Calculated properties

When Zn2SiO4 (Imma) is calculated with PBEsol, the lowest optical phonon at the zone centre (negative if imaginary) is 95.92 cm⁻¹. When Ti5Co (P4/mmm) is calculated with HSE06, the calculated band gap is 0.00 eV. We ran PET-OMat-S (machine-learned potential) on La2Ag6AlGa3 (P-6m2) and found that its volume is 20.8 Å³ per atom. When Li2Mg2SbP (P4mm) is calculated with PBEsol (remark: without LO-TO splitting), the highest zone-center phonon is 370 cm⁻¹. When GaAlN2 (Cm) (+0.75% uniaxial strain along [100]) is calculated with PBEsol, the energy relative to the unstrained cell is 0.542 meV/atom and the uniaxial stress, positive in tension is 2.122 GPa. We ran LDA on Cd3HgSeTe3 (R3m) and found that its elastic constant C44 is 12.97 GPa, its Poisson's ratio (Hill average) is 0.356, its longitudinal speed of sound in a polycrystal is 3.227 km/s, its transverse speed of sound in a polycrystal is 1.524 km/s and its elastic Debye temperature is 160.7 K. When AgCNS (C2/c) is calculated with r2SCAN (remark: doubtful: it relaxed to a cell whose proportions differ from the given one's by over 8%), the static dielectric constant is 10.9. We ran r2SCAN on Ba2Zn4Al2SiGe (Amm2) (-0.75% uniaxial strain along [001]) and found that its lattice constant a is 6.356 Å, its lattice constant b is 6.383 Å, its lattice constant c is 10.68 Å, its density is 5.293 g/cm³, its mean distance to the nearest neighbour is 2.757 Å and its shortest distance from Ge to its first shell of neighbours is 2.625 Å. We ran HSE06 on CsRbIn2O2 (Cm) and found that its calculated band gap is 1.30 eV. When Sr2OPo (P4/nmm) is calculated with GAM (remark: without LO-TO splitting), the highest zone-center phonon is 364 cm⁻¹. We ran PET-MAD-S 1.6 (machine-learned potential) on K2Li4BiSb (Pmm2) and found that its formation energy is -0.65 eV per atom. We ran GFN1-xTB (tight binding) on GeSi6C (R3m) (uniaxial strain ∥ [1-100]: +0.8%) and found that its volume is 19.9 Å³ per atom. When B2Al5As4Sb3 (R3m) is calculated with N12, the bulk modulus is 72 GPa. We ran LAK on CdZnTe2 (P-4m2) and found that its calculated smallest direct gap is 1.544 eV. When In2AlGa3N6 (P1) is calculated with PBEsol, the electron effective mass is 0.13 electron masses. We ran r2SCAN on Al4N3P (P-43m) (at 16 GPa) (remark: without LO-TO splitting) and found that its highest zone-center phonon is 659 cm⁻¹. We ran MS-PBEl on SrBi2In2O7 (R32) and found that its electron effective mass is 1.41 electron masses. When Cr6O (P-31m) is calculated with HSE06, the formation energy is 0.95 eV per atom. When Cs2SbF5 (Cmcm) is calculated with r2SCAN, the formation energy is -2.84 eV per atom. When LiHfPtTl (F-43m) is calculated with r2SCAN+rVV10, the calculated smallest direct gap is 1.987 eV. We ran LDA on Ba2HfPdO6 (Fm-3m) and found that its calculated smallest direct gap is 1.139 eV. We ran r2SCAN on Mg2CdZnO4 (P-4m2) (biaxially strained by +2% in the (001) plane) and found that its calculated smallest direct gap is 1.856 eV. We ran PBEsol on BaCuGaGe2 (I-4m2) and found that its formation energy is -0.39 eV per atom. When Sr3Ag2Mg2P4 (P-3m1) is calculated with HSE06, the volume is 23.4 Å³ per atom.